Calculated properties

tetragonal LaPd2GaSi (P4/nmm)
functional: r²SCAN
elastic constant (C11): 175 GPa
elastic constant (C12): 70.5 GPa
elastic constant (C13): 109 GPa
elastic constant (C33): 150 GPa
elastic constant (C44): 52.0 GPa
elastic constant (C66): 19.6 GPa